{"formula": "WSe2(0001) slab", "sg": "P63/mmc, no. 194", "xc": "HSE06, as a correction to r2SCAN+rVV10", "HSE06 depth of the valence band maximum below the vacuum level [eV]": 4.97, "hybrid-functional (HSE06) electron affinity at the most stable facet [eV]": 3.75, "experimental value": "ionisation energy = 5.3 eV ((0001) face, photoemission); WSe2 (P63/mmc): electron affinity = 4 eV (n-type)"}
{"formula": "Li2WO4", "sg": "R-3", "xc": "HSE06", "computed band-gap energy [eV]": 6.77, "experimental value": "optical gap = 4.1 eV (direct-transition Tauc fit, Kubelka-Munk Tauc plot)"}
{"formula": "Bi4O7", "sg": "Cmcm, no. 63", "xc": "r2SCANh", "ΔH_f [eV per atom]": -1.10}
{"formula": "GaNb3O6", "sg": "P63/mcm, no. 193", "xc": "r2SCAN", "bulk modulus K [GPa]": 174}
{"formula": "BiIn2O3F3", "sg": "P2/c, no. 13", "xc": "r2SCAN", "bulk modulus K [GPa]": 87}
{"formula": "gamma-Si3N4", "sg": "Fd-3m", "xc": "r2SCAN+rVV10", "m*_DOS,e [mₑ]": 0.83, "density of states effective mass of holes m_dh [mₑ]": 7.13, "minimum energy separation to the next conduction band for states near the CBM [eV]": 0.00, "minimum directional electron effective mass [mₑ]": 0.40, "electron effective mass in the heaviest direction [mₑ]": 0.40, "energy separation between the CBM and the opposite-spin conduction band edge [eV]": 0.00, "experimental value": "Si3N4 (amorphous): electron mass = 0.5 m_e (film, approximate value)"}
{"formula": "SrPtO3", "sg": "Pnma, no. 62", "xc": "r2SCAN", "ΔH_f [eV per atom]": -1.66}
{"formula": "Zr3GeN", "sg": "Cmcm, no. 63", "xc": "r2SCAN", "mean atomic volume [Å³/atom]": 16.9}
{"formula": "Pd2RhSbTe2", "sg": "Pnma, no. 62", "xc": "r2SCAN", "ΔH_f [eV per atom]": -0.37}
{"formula": "MoN", "sg": "Pm-3m", "case": "(310) surface", "xc": "r2SCAN", "E_surf [J/m2]": 2.08}
{"formula": "pyrite-type CdSe2", "sg": "Pa-3, no. 205", "xc": "HSE06", "computed band-gap energy [eV]": 1.50}
{"formula": "Zr2ZnC(10-10) slab", "sg": "P63/mmc, no. 194", "xc": "r2SCAN", "E_surf [J/m2]": 1.36}
{"formula": "Yb2Mo3O12", "sg": "P-421m, no. 113", "xc": "r2SCAN", "ΔH_f [eV per atom]": -2.57}
{"formula": "TlIn11Th2(BO3)14", "sg": "R-3", "case": "(0001) surface", "xc": "r2SCAN", "E_surf [J/m2]": 0.89}
{"formula": "Hf3SnB8O20", "sg": "P1, no. 1", "xc": "r2SCAN", "bulk modulus K [GPa]": 233}
{"formula": "HfGe", "sg": "Pnma, no. 62", "xc": "r2SCAN", "D_calc [g/cc]": 11.49, "energy above the convex hull of competing phases [meV per atom]": 2, "E_coh per atom [eV per atom]": 5.81, "DOS at E_F [per eV per atom]": 0.17}